DFT results

| compound | symmetry | case | method | remark | result |
|---|---|---|---|---|---|
| Si0.5Ge0.5(100) 2×1 with a single Cl bonded to each dimer atom | - | etch step (*Si)2GeCl2 + Cl2(g) → (*Si)GeCl3 + *SiCl (Cl2 breaking the Ge-Si back bond; once the site has reacted with 1 Cl2), site with one Ge atom initially bonded to two Cl (2.14, 2.24 Å) and two Si (2.37, 2.46 Å), 1.22 nm² surface cell | r²SCAN+rVV10 | this method missed its lab check on barriers; a lower path may exist; includes the strain of a crowded layer; one random arrangement of the alloy | forward activation barrier starting from the adsorbed reactant 0.57 eV; saddle-point energy relative to the separated reactants 0.36 eV; barrier height for the reverse reaction 2.87 eV; overall barrier (largest rise from any state to a later one) 0.57 eV |
| aqueous [Fe(C2H9N2)(OH)(H2O)4]³⁺ | - | octahedral, sextet, ligand bound by 1 amine N, protonated at amine N; ligand, in any protonation state: ethylenediamine | ωB97M-V/SMD//B3LYP-D4 with no outer waters | - | intrinsic atomic orbital partial charge on iron 1.91 e; intrinsic atomic orbital charge on the ethylenediamine ligand 1.11 e; mean net charge per inner-sphere water molecule in the intrinsic atomic orbital basis 0.12 e; net charge of the coordinated OH group in the intrinsic atomic orbital basis -0.52 e; charge of the most positive hydrogen atom in the intrinsic atomic orbital basis 0.450 e; integrated spin density on Fe 4.32 |
| elementary step CH3Cl* + * → CH3* + Cl* on RuAl(100) with Al termination | - | - | RPBE//rev-vdW-DF2 | not checked against measurements | reaction energy for separately adsorbed reactants and products -2.35 eV |
| α-quartz SiO2 | - | complex formed by a F interstitial defect and N substituting for O, charge -1, spin 1/2, about C1 symmetry, nucleus: Si with 3 O at 1.66 to 1.72 Å, 1 F at 1.72 Å and 1 N at 1.73 Å, 1.73 Å from the atom with the most spin | r²SCAN on HSE06 geometries | - | net unpaired spin inside the atomic Voronoi polyhedron -0.011 electrons |
| gaseous BaH2⁺ | - | doublet, rearranged, cation of: barium dihydride | ωB97X-D3(BJ) | - | Hirshfeld charge of the barium atom 0.91 e; Hirshfeld net atomic charge on each hydrogen 0.04 e; Ba Hirshfeld spin population 0.98; Hirshfeld N_α − N_β for each H atom 0.01 |
| the gas-phase reaction BMe2(vinyl) → BHMe2 + C2H2 | - | - | PBE0-D3(BJ) | not checked against measurements | reaction enthalpy change, ΔH_rxn (298 K) 219.8 kJ mol⁻¹; entropy change of the reaction at 298 K and 1 bar 145 J/(mol K) |
| hydroxyl-covered monoclinic ZrO2(-111) with a bridging OH density of 4.5 × 10¹⁴ cm⁻² | - | C atom (in C6H5S; bonded to H and 2 C; one of 5 alike) of reacted PhSH (split into C6H5S (on Zr) and H (on O)), at a coverage of 0.75/nm² | PBEsol ΔSCF on r²SCAN+rVV10 geometries | not checked against measurements; other products may be lower | core-level C 1s binding-energy shift (relative to C bonded to H and 2 C in gaseous PhSH, 1.39 and 1.40 Å from its heavy neighbours) -1.37 eV |
| bimolecular oxidative-addition reaction between NiCl2(g) and HCl(g) producing NiHCl3(g) | - | - | ωB97X-D3(BJ) | a species has a lower, rearranged form | Hirshfeld atomic charge q(Ni) in the product 0.22 e |
| amorphous InGaZnO4 | - | Zn atom (bonded to 4 O; 3.43 Å from the defect) at interstitial H (charge +1; as a hydroxyl; nearest metals Ga at 2.5 Å, Ga at 2.6 Å, In at 2.6 Å, Ga at 2.9 Å and Zn at 3.1 Å) | DFT-r2SCAN | such values missed their lab check; a learned potential made the glass | nuclear quadrupole coupling constant C_Q of ⁶⁷Zn 20.8 MHz; EFG tensor asymmetry 0.36 |
| gaseous PtBr2(CO)2⁻ | - | doublet, anion of: dibromodicarbonylplatinum | ωB97X-D3(BJ) | - | ZPVE 0.457 eV; lowest harmonic vibrational wavenumber 34 cm-1; largest harmonic wavenumber 2146 cm-1 |
| trigonal Te | P3121 | Sn on Te's site, in the growth that favours it most, with chemical potentials relative to the elements of -0.58 eV for Sn and 0 eV for Te | r²SCAN+rVV10 with HSE06 band edges | an unsure finite-size correction; not checked against measurements | formation energy at the VBM for charge state -1 1.41 eV; formation energy at the VBM for charge state -2 1.46 eV; defect formation energy at mid-gap 0.85 eV |
| the reaction CH3OH* + F* → CH3O* + HF* on Mo(110) precovered with 7.1 F per nm² | - | 1.12 nm² cell | harmonic transition-state theory on r²SCAN+rVV10//rev-vdW-DF2 | the same calculation in rev-vdW-DF2 missed its lab check on clean surfaces' barriers; the layer rearranges into a higher form than its reference, and a lower one may exist; an adsorbed state may be short-lived | log10 of the reverse reaction rate per site in s⁻¹ at unit coverages and 300 °C 10.0 |